{"formula": "PtNiV", "sg": "Ama2", "xc": "r2SCAN meta-GGA", "E_form [eV atom⁻¹]": -0.4}
{"formula": "AlTaCo2", "sg": "P63/mmc", "xc": "r2SCAN meta-GGA", "E_form [eV atom⁻¹]": -0.3}
{"formula": "ordered Sr0.25Ca0.75Se", "sg": "Cmmm", "xc": "r2SCAN+rVV10", "E_form [eV atom⁻¹]": -2.3}
{"formula": "SrLi2Br4", "sg": "P4122", "xc": "r2SCAN meta-GGA", "E_form [eV atom⁻¹]": -2.0}
{"formula": "Ni21Cd5In9Sb7", "sg": "P3", "xc": "r2SCAN meta-GGA", "E_form [eV atom⁻¹]": 0.0}
{"formula": "TiLaTlO4", "sg": "P4/nmm", "xc": "r2SCAN+rVV10", "E_form [eV atom⁻¹]": -3.0}
{"formula": "Li4NaCs2SbTe2", "sg": "I4/mmm", "xc": "HSE06+D3", "E_form [eV atom⁻¹]": -1.0}
{"formula": "langbeinite-type Mo3Mg2Cs2O12", "xc": "r2SCAN meta-GGA", "E_form [eV atom⁻¹]": -2.4}
{"formula": "Au15Ag3Ba3Cs2", "sg": "R3m", "xc": "r2SCAN+rVV10", "E_form [eV atom⁻¹]": -0.3}
{"formula": "GaTa3Ge4As", "sg": "C2", "xc": "r2SCAN meta-GGA", "E_form [eV atom⁻¹]": -0.2}
{"formula": "Si2H2S3", "sg": "P-421c", "xc": "HSE06+D3", "E_form [eV atom⁻¹]": -0.5}
{"formula": "Li2Cs3GeAsP2", "sg": "Cm", "xc": "rev-vdW-DF2", "E_form [eV atom⁻¹]": -0.5}
{"formula": "AlNiLa3O7", "sg": "P63", "xc": "r2SCAN+U", "E_form [eV atom⁻¹]": -3.3}
{"formula": "AgNaSiS3", "sg": "C2221", "xc": "r2SCAN+rVV10", "E_form [eV atom⁻¹]": -0.8}
{"formula": "Cu27Se16", "sg": "Pmm2", "xc": "r2SCAN meta-GGA", "E_form [eV atom⁻¹]": -0.2}
{"formula": "VO5As", "sg": "P4/n", "xc": "r2SCAN+D4", "E_form [eV atom⁻¹]": -1.9}